With r2SCAN, we obtain for Ni5Mn (space group #65) a first-step aluminum uptake by weight of starting material of 5.2 %.